gaseous AlH3(NH3), name: amminetrihydridoaluminium by binary-encounter-Bethe (BEB) theory on Hartree-Fock orbitals with an ωB97M-V threshold (remark: not checked against measurements) → 100 eV total electron ionisation (EI) cross-section 7.17 Å², 200 eV total electron ionisation (EI) cross-section 5.36 Å², 500 eV total electron ionisation (EI) cross-section 3.01 Å², 1000 eV total electron ionisation (EI) cross-section 1.80 Å²
gaseous [GaBr3]2, name: gallium tribromide dimer by binary-encounter-Bethe (BEB) theory on Hartree-Fock orbitals with an ωB97M-V threshold (remark: not checked against measurements) → 100 eV total electron ionisation (EI) cross-section 25.1 Å², 200 eV total electron ionisation (EI) cross-section 19.3 Å², 500 eV total electron ionisation (EI) cross-section 11.3 Å², 1000 eV total electron ionisation (EI) cross-section 6.94 Å²
gaseous n-C5H12, name: pentane by binary-encounter-Bethe (BEB) theory on Hartree-Fock orbitals with an ωB97M-V threshold (remark: not checked against measurements) → 100 eV total electron ionisation (EI) cross-section 13.3 Å², 200 eV total electron ionisation (EI) cross-section 10.5 Å², 500 eV total electron ionisation (EI) cross-section 6.14 Å², 1000 eV total electron ionisation (EI) cross-section 3.71 Å²
gaseous Si(CF3)2, name: bis(trifluoromethyl)silicon by binary-encounter-Bethe (BEB) theory on Hartree-Fock orbitals with an ωB97M-V threshold (remark: not checked against measurements) → 100 eV total electron ionisation (EI) cross-section 10.8 Å², 200 eV total electron ionisation (EI) cross-section 9.89 Å², 500 eV total electron ionisation (EI) cross-section 6.54 Å², 1000 eV total electron ionisation (EI) cross-section 4.17 Å²
gaseous TiCl4(AsH3), name: (arsine)tetrachlorotitanium by binary-encounter-Bethe (BEB) theory on Hartree-Fock orbitals with an ωB97M-V threshold (remark: not checked against measurements; Hartree-Fock's electronic state may differ from DFT's) → 100 eV total electron ionisation (EI) cross-section 18.8 Å², 200 eV total electron ionisation (EI) cross-section 14.6 Å², 500 eV total electron ionisation (EI) cross-section 8.39 Å², 1000 eV total electron ionisation (EI) cross-section 5.05 Å²
gaseous TaH5, name: tantalum pentahydride by binary-encounter-Bethe (BEB) theory on Hartree-Fock orbitals with an ωB97M-V threshold (remark: not checked against measurements; Hartree-Fock's electronic state may differ from DFT's) → 100 eV total electron ionisation (EI) cross-section 6.93 Å², 200 eV total electron ionisation (EI) cross-section 5.26 Å², 500 eV total electron ionisation (EI) cross-section 2.99 Å², 1000 eV total electron ionisation (EI) cross-section 1.80 Å²
gaseous Ge(CH2SiMe3)Cl3, name: trichloro(trimethylsilylmethyl)germane by binary-encounter-Bethe (BEB) theory on Hartree-Fock orbitals with an ωB97M-V threshold (remark: not checked against measurements) → 100 eV total electron ionisation (EI) cross-section 24.6 Å², 200 eV total electron ionisation (EI) cross-section 19.1 Å², 500 eV total electron ionisation (EI) cross-section 11.0 Å², 1000 eV total electron ionisation (EI) cross-section 6.60 Å²
gaseous TiF4(C2H4), name: (ethylene)tetrafluorotitanium by binary-encounter-Bethe (BEB) theory on Hartree-Fock orbitals with an ωB97M-V threshold (remark: not checked against measurements; Hartree-Fock's electronic state may differ from DFT's) → 100 eV total electron ionisation (EI) cross-section 10.7 Å², 200 eV total electron ionisation (EI) cross-section 9.64 Å², 500 eV total electron ionisation (EI) cross-section 6.26 Å², 1000 eV total electron ionisation (EI) cross-section 3.96 Å²
gaseous SiCl3(NSi2H6), name: trichloro(disilylamino)silane by binary-encounter-Bethe (BEB) theory on Hartree-Fock orbitals with an ωB97M-V threshold (remark: not checked against measurements) → 100 eV total electron ionisation (EI) cross-section 19.7 Å², 200 eV total electron ionisation (EI) cross-section 15.2 Å², 500 eV total electron ionisation (EI) cross-section 8.68 Å², 1000 eV total electron ionisation (EI) cross-section 5.20 Å²
gaseous AsOBr, name: bromooxoarsenic by binary-encounter-Bethe (BEB) theory on Hartree-Fock orbitals with an ωB97M-V threshold (remark: not checked against measurements) → 100 eV total electron ionisation (EI) cross-section 8.06 Å², 200 eV total electron ionisation (EI) cross-section 6.30 Å², 500 eV total electron ionisation (EI) cross-section 3.65 Å², 1000 eV total electron ionisation (EI) cross-section 2.20 Å²
gaseous WO2Cl, name: chlorodioxotungsten by binary-encounter-Bethe (BEB) theory on Hartree-Fock orbitals with an ωB97M-V threshold (remark: not checked against measurements; Hartree-Fock's electronic state may differ from DFT's) → 100 eV total electron ionisation (EI) cross-section 9.01 Å², 200 eV total electron ionisation (EI) cross-section 7.57 Å², 500 eV total electron ionisation (EI) cross-section 4.65 Å², 1000 eV total electron ionisation (EI) cross-section 2.87 Å²
gaseous OsOF3, name: trifluorooxoosmium by binary-encounter-Bethe (BEB) theory on Hartree-Fock orbitals with an ωB97M-V threshold (remark: not checked against measurements; Hartree-Fock's electronic state may differ from DFT's) → 100 eV total electron ionisation (EI) cross-section 7.66 Å², 200 eV total electron ionisation (EI) cross-section 7.12 Å², 500 eV total electron ionisation (EI) cross-section 4.75 Å², 1000 eV total electron ionisation (EI) cross-section 3.04 Å²
gaseous BaF2, name: barium difluoride by binary-encounter-Bethe (BEB) theory on Hartree-Fock orbitals with an ωB97M-V threshold (remark: not checked against measurements; too low, as an outer core shell is left out) → 100 eV total electron ionisation (EI) cross-section 5.91 Å², 200 eV total electron ionisation (EI) cross-section 5.08 Å², 500 eV total electron ionisation (EI) cross-section 3.20 Å², 1000 eV total electron ionisation (EI) cross-section 2.00 Å²